half-Heusler HoNiBi | GGA-PBEsol | V/N: 21.8 Å³/atom
Li2PbMnCl6 (space group P-1, triclinic), spins parallel | HSE06+SOC | highest spin moment of any atom: 4.547 μB | largest single-atom μ_orb (magnitude): 0.001 μB